compound; system; method; remark; spin-orbit correction to the Fermi energy measured from the conduction band minimum of the undoped host with rigid bands at the same electron density [eV]
SnO2 (P42/mnm) with Sb on 6.25% of the Sn sites (1.7×10²¹ cm⁻³); periodic array of neutral dopants, at the undoped r2SCAN lattice; r2SCAN meta-GGA; not checked against measurements; -0.001
P6₃mc phase of ZnO with 1.39% of its zinc atoms replaced by gallium (5.9×10²⁰ cm⁻³); neutral dopants arranged periodically, cell fixed to the undoped r2SCAN cell; r2SCAN meta-GGA; not checked against measurements; 0.000
I-substituted ZnO (P63mc, O-site dopant fraction 6.25%, dopant concentration 2.6×10²¹ cm⁻³); neutral dopants arranged periodically, cell fixed to the undoped r2SCAN cell; r2SCAN meta-GGA; not checked against measurements; 0.000
SnO2 (P42/mnm) with F on 3.12% of the O sites (1.7×10²¹ cm⁻³); periodic array of neutral dopants, at the undoped r2SCAN lattice; r2SCAN meta-GGA; not checked against measurements; -0.001